Simulation summary

* Al(NMe2)3 adsorbed on bare CoSi2(111), ending in a Si-Co-Si trilayer, coverage 0.91 per nm², intact: r2SCAN+rVV10 deformation energy of the surface 0.17 eV, deformation energy of the adsorbate 2.90 eV, interaction energy of the deformed adsorbate and surface -6.53 eV, nonlocal dispersion term of the adsorption energy -0.86 eV
* reaction Ti(N(CH3)2)(NH2)* → Ti(HN(CH3)2)(NH)* on N/Ti-terminated TiN(100): RPBE//rev-vdW-DF2 activation barrier from the adsorbed reactant 1.77 eV
* reaction FeF2(CO)3(g) → FeF(CO)3(g) + F(g): r2SCAN-D4//ωB97X-D3(BJ) (remark: not checked against measurements; a ground state's spin is unsure) bond dissociation energy at 0 K 3.29 eV
* MoOBr2(ads) → MoOBr(ads) + Br(ads) on the Mo(110) surface: optB88-vdW//rev-vdW-DF2 (remark: the same calculation in rev-vdW-DF2 missed its lab check) activation barrier from the adsorbed reactant 0.10 eV
* monoclinic ZrO2 [P21/c], N on O's site, charge +4, at a 3-fold site of O, C1 symmetry, local vibrational mode: the highest of 2: RPBE at r2SCAN's lattice (remark: its lab check passed, but had no case like this) harmonic wavenumber 1086 cm-1
* clean Si0.25Ge0.75(001)-2×1, band of the antisymmetric Ge-H stretch of GeH3 bonded to Si (one mode per cell) at the reacting site after the step GeH4(g) → GeH3* + H* (at the two atoms of one dimer (bare Si and bare Si)), 2.5 nm² cell: r2SCAN+rVV10 (remark: the product may have lower forms) harmonic wavenumber 2142 cm-1, anharmonic wavenumber (Morse estimate) 2064 cm-1, harmonic wavenumber with D in place of H 1527 cm-1
* amorphous In-Ga-Zn oxide (In:Ga:Zn = 4:2:3), O atom (neighbours In at 2.10 Å (which has 5 O), In at 2.11 Å (5 O), In at 2.17 Å (6 O); H at 2.09 Å; 2.09 Å from the defect) at interstitial H (charge 0; as H on metal; nearest metals Zn at 1.8 Å, Ga at 2.6 Å, Zn at 2.8 Å, In at 2.8 Å and In at 3.1 Å): r²SCAN (remark: a learned potential made the glass; the structure isn't a minimum in HSE06; this form is never the stable one in HSE06) isotropic ¹⁷O hyperfine coupling -47.2 MHz, principal ¹⁷O hyperfine value (smallest in size) -30.9 MHz, principal ¹⁷O hyperfine value (middle in size) -31.1 MHz, principal ¹⁷O hyperfine value (largest in size) -79.7 MHz
* amorphous InGaZnO4 (a-InGaZnO4), O atom (bonded to 3 In and 1 Zn; 3.53 Å from the defect) at an O vacancy (charge 0; the missing O was bonded to 1 In and 2 Ga; nearest metals Ga at 1.6 Å, Ga at 1.8 Å, In at 2.3 Å, Zn at 2.9 Å and Zn at 3.0 Å): r²SCAN (remark: such values missed their lab check; a learned potential made the glass) quadrupole coupling C_Q of ¹⁷O -2.49 MHz, field-gradient asymmetry η 0.46
* the aqueous cleavage of the Si-O bond of Si(CH2NH2)(OH)2-OSiH3 (a cluster model of a low-k film or a silane's monolayer) by acid hydrolysis with H3O⁺, 3 further explicit waters, etchant at 1 mol/L, associative path: LC-ωPBE-D3(BJ)/SMD//B3LYP-D4 (remark: this method missed its lab check) Gibbs energy barrier at 25 °C (largest rise from the reactants or any minimum reached first) 65.7 kJ/mol, log10 of the Eyring rate per bond in s⁻¹ (25 °C, 1 mol/L of etchant) 1.3
* β-Ga2O3 [C2/m], pair made of an indium-for-gallium substitution and a hydrogen interstitial (In_Ga–H_i), charge +1, at a 6-fold site of Ga, C1 symmetry, local vibrational mode: the 2nd highest of 3, a bend or wag of H across its bond to O: r²SCAN share of the mode's kinetic energy (on the defect's H) 0.96, share of the mode's kinetic energy (on an O 1.00 Å from the defect's H) 0.03
* Mo substituting for Sc at the Σ5 (310)[001] symmetric tilt grain boundary in L12 Al3Sc, one solute atom per 1.06 nm²: r²SCAN (remark: not checked against measurements) segregation energy from a substitutional site in bulk Al3Sc (negative if bound) (most stable site) -0.73 eV
* atomic iodine adsorbed as a layer on Si-terminated tetragonal WSi2(112), in-plane cell area 1.24 nm²: RPBE//rev-vdW-DF2 (remark: not checked against measurements) mean formation energy per adsorbate (0.8 per nm², against I2(g)) -1.35 eV, mean formation energy per adsorbate (1.6 per nm², against I2(g)) -1.33 eV, mean formation energy per adsorbate (3.2 per nm², against I2(g)) -1.28 eV, mean formation energy per adsorbate (4.8 per nm², against I2(g)) -1.20 eV
* wurtzite GaN with Gd on 8.33% of the cation sites, (0001) film at -3% biaxial strain, one quasi-random Ga44Gd4N48 cell, single domain: GGA-PBEsol (remark: not checked against measurements) piezoelectric constant e33 0.48 C/m², piezoelectric constant e31 -0.68 C/m², piezoelectric constant e15 -0.48 C/m², piezoelectric constant e31,f of a clamped film -0.83 C/m²
* reaction C6F12O(g) + e⁻ → CF3CFC(O)CF2CF3(g) + CF3⁺(g) + 2e⁻, parent molecule: perfluoro(2-methyl-3-pentanone): r2SCAN-D4//ωB97X-D3(BJ) thermochemical threshold energy at 0 K 12.10 eV
* exit-channel complex of the gas-phase SiHCl3 + Al(C2H5)3 → SiHCl2CH2CH3 + Al(C2H5)2Cl ligand exchange, spin-zero state: ωB97M-V//ωB97X-D3(BJ) (remark: not checked against measurements) enthalpy at 298 K relative to the separated reactants -148.6 kJ/mol
* the aqueous cleavage of the Si-O bond of Si(OH)3-OH by acid hydrolysis with H3O⁺, 3 further explicit waters, etchant at 1 mol/L, associative path: LC-ωPBE-D3(BJ)/SMD//B3LYP-D4 (remark: this method missed its lab check; the change with temperature is unreliable; probably too high, as the hydronium must stay beside the bond) log10 of the Eyring rate per bond in s⁻¹ (80 °C, 1 mol/L of etchant) 1.0, log10 of the Eyring rate per bond in s⁻¹ (160 °C, 1 mol/L of etchant) 1.5